Simulation summary

W3TiSi8 [P4/mmm]; WC; calculated band-gap energy 0.00 eV
Sc2YN3 [Cmcm], on the lattice of Sc2InN3; HSE06; calculated band-gap energy 0.84 eV
MoN2 (molybdenum dinitride) [P63/mmc, No. 194], external pressure of 15 GPa; B3LYP; calculated band-gap energy 2.16 eV
Pb2ZnMgBr8 [C2/m, No. 12]; LDA; calculated band-gap energy 2.43 eV